[TASK] V_O complex with 2 N replacing 2 neighboring O, near the a-La2O3/a-SiO2 interface, at a depth of 1.8 Å in amorphous La2O3 from interface 1 (remark: one site in one model; involves a charge at which two N have bonded as N2 or its anion; the defect moves or rebonds away from this site; includes a wider rearrangement of the stack; an unsure charge correction; the same calculation in HSE06 missed its lab check): ε(+6/+5) − E_VBM, a-La2O3 = 1.90 eV, ε(+5/+4) − E_VBM, a-La2O3 = 2.13 eV, ε(+4/+2) − E_VBM, a-La2O3 = 1.90 eV, ε(+2/0) − E_VBM, a-La2O3 = 2.62 eV